{"formula": "a-SiOCN containing 11 at.% H (Si₄₀O₄₀N₁₈C₁₀H₁₄ cell)", "case": "reaction Si-N + CH3OH → Si-OCH3 + H-N of one molecule with one Si-N bond, for one 1.72 Å bond between the attacked Si (bound to 1 O, 3 N) and the leaving N (bound to 1 H, 2 Si, at 116° and 116° to the bond), selected for a low-energy transition state", "xc": "r2SCAN+rVV10", "remark": "barely checked against measurements; the glass is a bond-switching model; probably about 0.2 eV too low, to judge by coupled cluster on molecules; the attacked bond doesn't fully break", "transition-state energy (relative to the free gas and the empty glass) [eV]": 0.07, "activation barrier (from the molecule's lowest state beside the bond) [eV]": 1.05}
{"formula": "amorphous In-Ga-Zn oxide (In:Ga:Zn = 2:1:2)", "case": "In atom (neighbours O at 2.09, 2.18, 2.20, 2.22 and 2.33 Å; H at 1.81 Å; nearest metal Zn at 2.89 Å; 1.81 Å from the defect) at an O vacancy holding one H (charge +1; as H on metal; the missing O was bonded to 2 In and 1 Ga; nearest metals In at 2.0 Å, Ga at 2.0 Å, In at 2.1 Å, Ga at 3.2 Å and Zn at 3.6 Å)", "xc": "LAK ΔSCF on r2SCAN geometries", "remark": "not checked against measurements; a learned potential made the glass; includes a lasting rearrangement of the glass; without the cell's charged background, about 0.2 eV higher per unit of positive charge", "core-level In 3d binding-energy shift (relative to its element's mean in the defect-free film) [eV]": -0.14}
{"formula": "w-AlN", "case": "zinc–calcium defect pair (Zn_Al–Ca_Al), charge -1, spin 1/2, about Cs symmetry, nucleus: Al with 4 N at 1.86 to 1.89 Å, 1.86 Å from the atom with the most spin, mean of 2 alike", "xc": "r2SCAN on HSE06 geometries", "quadrupole coupling eQVzz/h of ²⁷Al [MHz]": -3.87, "net spin on the atom (in its Voronoi cell) [electrons]": -0.003}
{"formula": "HfO₂", "case": "struck O lattice atom, baddeleyite, monoclinic angle β = 99°, a < b < c, 3 Hf nearest neighbours, 192-atom box at 0 K, PKA kicked along [-0.48 0.21 1], 46° off the direction to a bonded neighbour, path passing 1.1 Å from the O atom 2.5 Å in front", "xc": "r2SCAN molecular dynamics", "remark": "the pseudopotentials are a few % off in the closest collision", "farthest excursion of the struck atom (after a recoil of 81 eV) [Å]": 4.51, "farthest excursion of the struck atom (after a recoil of 88.7 eV) [Å]": 5.01}
{"formula": "chlorinated α-Al2O3(0001), with 5.1 terminal Cl and 5.1 bridging OH per nm²", "case": "surface O atom (bonded to 3 Al, and to Hf of the adsorbate; 2.4 Å below the adsorbate-free surface's top heavy atom) beside the adsorbed product of the step O-H* + Hf(NEtMe)4 → O-Hf(NEtMe)3* + HNEtMe, coverage 0.73 per nm²", "xc": "PBEsol ΔSCF on r2SCAN+rVV10 geometries", "remark": "its lab check passed, but had no case like this; the product may have lower forms", "core-level O 1s binding energy (from the vacuum level of the adsorbate-free surface, calibrated to one measured line) [eV]": 537.72, "core-level O 1s binding-energy shift (relative to the substrate's own line) [eV]": -0.32}
{"formula": "hexagonal GaN", "case": "magnesium–cadmium defect pair (Mg_Ga–Cd_Ga), charge -1, spin 1/2, about Cs symmetry, nucleus: Ga with 4 N at 1.91 to 1.95 Å, 1.91 Å from the atom with the most spin, mean of 2 alike", "xc": "PBEsol on HSE06 geometries", "remark": "the isotropic part lacks core polarization", "isotropic ⁶⁹Ga hyperfine coupling a [MHz]": -57.8, "axial ⁶⁹Ga hyperfine coupling b (A∥ = a + 2b) [MHz]": -1.81}
{"formula": "In₂O₃ in non-crystalline form", "case": "reaction In-O + NH3 → In-NH2 + H-O of one molecule with one In-O bond, at one representative 2.24 Å In–O bond, attacked In coordinated by 6 O, leaving O by 4 In at 99°, 100° and 103° to that bond", "xc": "rev-vdW-DF2 on r2SCAN+rVV10 geometries", "remark": "not checked against measurements; a learned potential made the glass; other bonds change too; the search is unsure in glasses with a metal; includes a lasting rearrangement of the glass", "energy of the molecule beside the bond before it reacts (relative to the free gas and the empty glass) [eV]": 2.01}
{"formula": "NiGe", "sg": "Pnma", "case": "cleavage along the (001) plane, MnP-type, b < a < c", "xc": "DFT-r2SCAN", "remark": "this method missed its lab check; leaves out plastic flow and lattice trapping", "Griffith mode-I fracture toughness (lowest over the crack front's directions) [MPa m^0.5]": 0.72, "Griffith mode-I fracture toughness (highest over the crack front's directions) [MPa m^0.5]": 0.78}
{"formula": "the reaction Rh(hfac)(CO)2* → Rh(CF3C(O)CC(CF3)O)(CO)2* + H* on Rh(211) precovered with 5.6 O per nm²", "case": "1.78 nm² cell, hfac: hexafluoroacetylacetonate", "xc": "harmonic transition-state theory on r2SCAN+rVV10//rev-vdW-DF2", "remark": "the same calculation in rev-vdW-DF2 missed its lab check on clean surfaces' barriers; the slab's lower magnetic state isn't used; may be too fast, as any rise to the separated fragments isn't counted", "log10 of the forward rate constant in s⁻¹ (200 °C)": -0.2, "log10 of the forward rate constant in s⁻¹ (300 °C)": 2.1, "log10 of the forward rate constant in s⁻¹ (400 °C)": 3.8, "log10 of the reaction probability per collision from the gas (300 °C, if the layer doesn't block it)": 0.0}
{"formula": "Ru(Me-amd)2(CO)2 adsorbed on Al-terminated RuAl(100) precovered with 14.9 Al per nm²", "case": "1.61 nm² cell, Me-amd: N,N'-dimethylacetamidinate", "xc": "rev-vdW-DF2", "remark": "this method missed its lab check on clean surfaces; the surface itself rearranges; the layer is metastable", "adsorption energy (negative if bound) [eV]": -2.23}
{"formula": "gas-phase reaction WCl₅F + HF → WCl₄F₂ + HCl", "xc": "PW6B95-D3(BJ)//ωB97X-D3(BJ)", "remark": "the same calculation in ωB97M-V missed its lab check on activation energies", "activation enthalpy at 298 K (from separated reactants, singlet path) [kJ/mol]": 74.2}
{"formula": "the reaction Ru(cymene)(chd)* → Ru(cyclo[C(C(CH3)2)CHCHC(CH3)CHCH])(chd)* + H* on Ru(0001) precovered with 5.0 O per nm²", "case": "1.59 nm² cell, chd: 1,3-cyclohexadiene, cymene: p-cymene", "xc": "RPBE//rev-vdW-DF2", "energy of the transition state less that on the clean surface, both relative to the gas [eV]": 0.75}
{"formula": "interstitial H in amorphous In-W-Zn oxide (In:W:Zn = 3:1:2)", "case": "155-atom sample no. 1, Fermi level at the conduction band minimum, against ½H2", "xc": "DD-PBE0", "remark": "a learned potential made the glass; not checked against measurements", "formation energy at the most stable site (charge +1) [eV]": -0.17, "formation energy at the most stable site (charge -1, counting only the hydride at -1) [eV]": -0.19}
{"formula": "amorphous In-Ga oxide (In:Ga = 1:2)", "case": "In atom (neighbours O at 2.14, 2.15, 2.20 and 2.22 Å; H at 2.42 Å; nearest metal Ga at 3.02 Å; 2.26 Å from the defect) with the most spin in its sphere at an O vacancy holding one H (charge 0; as H on metal; the missing O was bonded to 1 In and 3 Ga; nearest metals Ga at 1.4 Å, Ga at 2.2 Å, In at 2.3 Å, Ga at 2.7 Å and Ga at 3.3 Å)", "xc": "LAK on r2SCAN geometries", "remark": "a learned potential made the glass; it may ionize in a larger cell; this form is never the stable one in HSE06", "net s spin on the atom (in its PAW sphere) [electrons]": 0.183, "net p spin on the atom (in its PAW sphere) [electrons]": 0.074, "net d spin on the atom (in its PAW sphere) [electrons]": 0.003}
{"formula": "diamond-cubic Ge", "case": "sulfur–aluminum defect pair (S_Ge–Al_Ge), at the measured lattice, charge 0, spin 1/2, about C3v symmetry, nucleus: Ge with 4 Ge at 2.45 Å, 3.92 Å from the atom with the most spin, mean of 6 alike", "xc": "DFT-HSE06", "remark": "the cell is far too small for this state; sensitive to the k-mesh; rough, as it's sensitive to the k-mesh; the isotropic part lacks core polarization", "isotropic ⁷³Ge hyperfine coupling a [MHz]": -19.1, "axial ⁷³Ge hyperfine coupling b (A∥ = a + 2b) [MHz]": -0.53}
{"formula": "wet-etch step in which aqueous OH⁻ breaks the Ge-Si bond of the SiGe cluster model Ge(SiH₃)(OH)₂-SiH₃", "case": "explicit solvation by 2 further H2O, 1 mol dm⁻³ etchant, by an associative mechanism", "xc": "ωB97M-V/SMD//B3LYP-D4", "remark": "this method missed its lab check", "electronic energy of the reactant complex relative to the separated reactants [kJ/mol]": -55.5, "electronic energy of the first transition state relative to the separated reactants (Ge-O forms and H transfer) [kJ/mol]": -31.9, "electronic energy of the first intermediate relative to the separated reactants (adduct) [kJ/mol]": -54.1, "electronic energy of the second transition state relative to the separated reactants (Ge-Si breaks) [kJ/mol]": -6.0, "electronic energy of the second intermediate relative to the separated reactants (with the bond broken and a new group on the center) [kJ/mol]": -3.7, "electronic energy of the third transition state relative to the separated reactants (H transfer) [kJ/mol]": 19.9}